DFT results

orthorhombic intermetallic FeCo3 (Immm, no. 71) | r2SCAN | net magnetic moment: 2.1 μB/atom
orthorhombic tungsten manganese boride (W2MnB4) (Immm, no. 71) | r2SCAN | bulk modulus: 280 GPa